crystal, symmetry, case, functional, result
ruthenium monoaluminide (RuAl), Pm-3m, "free-standing [111] NW (diameter 0.81 nm), 20 atoms per unit cell, composition Al10Ru10", r²SCAN, fraction of bulk bonds broken in the ideal cut (bond cutoff 3.1 Å) 31 %; fraction of atoms with CN < CN_bulk in the ideal bulk-truncated structure 80 %
NiAl, Pm-3m, "free-standing 0.65 nm diameter [111] nanowire, 14 atoms per repeat, as Al7Ni7", r²SCAN, fraction of bulk bonds broken in the ideal cut (bond cutoff 2.97 Å) 37 %; fraction of atoms with CN < CN_bulk in the ideal bulk-truncated structure 86 %
Ru2Si, Pnma, "free-standing [001] NW (diameter 0.45 nm), 9 atoms per unit cell, composition Ru6Si3", r²SCAN, fraction of bulk bonds broken in the ideal cut (bond cutoff 2.94 Å) 56 %; fraction of atoms with CN < CN_bulk in the ideal bulk-truncated structure 100 %
tungsten silicide (WSi2), I4/mmm, "free-standing [100] NW (diameter 1.65 nm), 51 atoms per unit cell, composition W17Si34", r²SCAN, fraction of bulk bonds broken in the ideal cut (bond cutoff 3.13 Å) 16 %; fraction of atoms with CN < CN_bulk in the ideal bulk-truncated structure 45 %
titanium mononitride (TiN), Fm-3m, "free-standing [110] NW (diameter 0.57 nm), 8 atoms per unit cell, composition Ti4N4", r²SCAN, fraction of bulk bonds broken in the ideal cut (bond cutoff 2.54 Å) 33 %; fraction of atoms with CN < CN_bulk in the ideal bulk-truncated structure 100 %
iridium (Ir), Fm-3m, "free-standing [111] NW (diameter 0.44 nm), 7 atoms per period", r²SCAN, fraction of bulk bonds broken in the ideal cut (bond cutoff 3.27 Å) 57 %; fraction of atoms with CN < CN_bulk in the ideal bulk-truncated structure 100 %
cobalt metal (Co), P6_3/mmc, "free-standing [10-10] NW (diameter 0.43 nm), 6 atoms per period", GGA-PBEsol, fraction of bulk bonds broken in the ideal cut (bond cutoff 2.92 Å) 53 %; fraction of atoms with CN < CN_bulk in the ideal bulk-truncated structure 100 %
CoSi, P213, "free-standing 0.43 nm diameter [100] nanowire, 6 atoms per repeat, as Co3Si3", r²SCAN, fraction of bulk bonds broken in the ideal cut (bond cutoff 2.75 Å) 56 %; fraction of atoms with CN < CN_bulk in the ideal bulk-truncated structure 100 %
rhodium monosilicide (RhSi), P2_13, "free-standing [110] NW (diameter 1.16 nm), 54 atoms per unit cell, composition Rh27Si27", r²SCAN, fraction of bulk bonds broken in the ideal cut (bond cutoff 2.98 Å) 22 %; fraction of atoms with CN < CN_bulk in the ideal bulk-truncated structure 67 %
PtAl, P2_13, "free-standing [111] NW (diameter 0.75 nm), 26 atoms per unit cell, composition Al13Pt13", r²SCAN, fraction of bulk bonds broken in the ideal cut (bond cutoff 3.12 Å) 37 %; fraction of atoms with CN < CN_bulk in the ideal bulk-truncated structure 96 %
copper dialuminide (CuAl2), I4/mcm, "free-standing [100] NW (diameter 0.43 nm), 6 atoms per unit cell, composition Al4Cu2", r²SCAN, fraction of bulk bonds broken in the ideal cut (bond cutoff 3.06 Å) 58 %; fraction of atoms with CN < CN_bulk in the ideal bulk-truncated structure 100 %
ruthenium metal (Ru), P6_3/mmc, "free-standing [10-10] NW (diameter 0.94 nm), 24 atoms per period", r²SCAN, fraction of bulk bonds broken in the ideal cut (bond cutoff 3.17 Å) 27 %; fraction of atoms with CN < CN_bulk in the ideal bulk-truncated structure 75 %